{"compound": "Hf2N3Y", "space_group": "P-3m1", "method": "r²SCAN", "modulus of rigidity [GPa]": 169, "Young modulus [GPa]": 412}
{"compound": "half-Heusler RhSnTa", "method": "r²SCAN", "modulus of rigidity [GPa]": 76, "Young modulus [GPa]": 201}
{"compound": "AgPt3Sc4", "space_group": "R-3m", "method": "r²SCAN", "modulus of rigidity [GPa]": 36, "Young modulus [GPa]": 100}
{"compound": "Zr3Al2N", "space_group": "P4132", "method": "r²SCAN", "modulus of rigidity [GPa]": 92, "Young modulus [GPa]": 229}